Simulation summary

r2SCAN gives interstitial Cu in wurtzite GaN (P63mc) (charge +1) (remark: such values missed their lab check, which had only other elements) an initial-state Ga 2p binding-energy shift from the perfect crystal (mean over 5 atoms 2.4 Å from the defect's centre, the lower in value of 2 sorts there) of 0.70 eV and an initial-state Ga 2p binding-energy shift from the perfect crystal (one atom 2.4 Å from the defect's centre, the higher in value of 2 sorts there) of 0.74 eV.
r2SCAN predicts that Bi on Ga's site in β-Ga2O3 (C2/m) (charge 0, on the Ga site with 6 O at 1.94 to 2.07 Å) (remark: such values missed their lab check, which had only other elements) has an initial-state Ga 2p binding-energy shift from the perfect crystal (mean over 2 atoms 3.2 Å from the defect's centre) of -0.01 eV, an initial-state Ga 2p binding-energy shift from the perfect crystal (mean over 2 atoms 3.3 Å from the defect's centre, the lower in value of 2 sorts there) of 0.01 eV, an initial-state Ga 2p binding-energy shift from the perfect crystal (mean over 2 atoms 3.3 Å from the defect's centre, the higher in value of 2 sorts there) of 0.10 eV, an initial-state Ga 2p binding-energy shift from the perfect crystal (one atom 3.4 Å from the defect's centre, the lower in value of 2 sorts there) of -0.05 eV, an initial-state Ga 2p binding-energy shift from the perfect crystal (one atom 3.4 Å from the defect's centre, the higher in value of 2 sorts there) of 0.04 eV and an initial-state Ga 2p binding-energy shift from the perfect crystal (one atom 4.5 Å from the defect's centre) of 0.17 eV.